formula & case & functional & remark & electronic adsorption energy ΔE_ads, exothermic negative [eV] \\
\hline
MeSH adsorbed on hydroxylated monoclinic HfO2(-111), with 2.3 terminal OH and 2.3 bridging OH per nm² & undissociated, 0.76 molecules/nm² & rev-vdW-DF2//r2SCAN+rVV10 & not checked against measurements & -0.92 \\